* gaseous ScH(NEtMe)2⁻, doublet, anion of: bis(ethylmethylamido)hydridoscandium: ωB97X-D3(BJ) Sc–H distance (center to ligand) 1.922 angstrom, Sc–N distance (center to ligand) 2.044 angstrom, smallest H–Sc–N bond angle 110 °, largest hydrogen–scandium–nitrogen bond angle 112 °, ∠N–Sc–N 118 °
* gas-phase ligand-exchange reaction ScH2Cl + AlH3 → ScH3 + AlH2Cl: ωB97X-D3(BJ) distance between the newly bonded Sc and H atoms in the first product 1.82 angstrom, BO_Mayer(Sc–H) of the new bond in product 1 0.96, first product's Hirshfeld charge on scandium 0.73 e, newly formed Al–Cl bond distance in product 2 2.10 angstrom, BO_Mayer(Al–Cl) of the new bond in product 2 1.18, Hirshfeld charge of the aluminum atom in the second product 0.52 e